Calculations on a Ti(Al)-S(N) pair in wurtzite AlN (charge 0, spin 1, about C3v symmetry, nucleus: Ti with 4 N at 2.04 to 2.42 Å and 1 S at 2.35 Å, part of the defect and with the most spin) with DD-PBE0 on HSE06 geometries (remark: transition-metal guests' couplings missed their lab check; the orbital term is left out, and may be large) yield an axial ⁴⁷Ti hyperfine coupling b (A∥ = a + 2b) of -6.13 MHz.
Calculations on a Ti(Zr)-La(Zr) pair in monoclinic ZrO2 (space group P21/c, no. 14) (charge -2, spin 1/2, about C1 symmetry, nucleus: Ti with 7 O at 1.92 to 2.66 Å, part of the defect and with the most spin) with DD-PBE0 on HSE06 geometries (remark: transition-metal guests' couplings missed their lab check; the orbital term is left out, and may be large) yield an axial ⁴⁷Ti hyperfine coupling b (A∥ = a + 2b) of -15.7 MHz.